Calculated properties

formula & space group & theory & remark & magnetic moment per atom [μ_B/atom] \\
\hline
Mg$_{4}$SnO$_{5}$ & R$\bar{3}$m & r²SCAN+rVV10 & - & 0.00 \\
Cr3BO6 & Pnma & r²SCAN+U & the magnetic order is undecided & 0.00 \\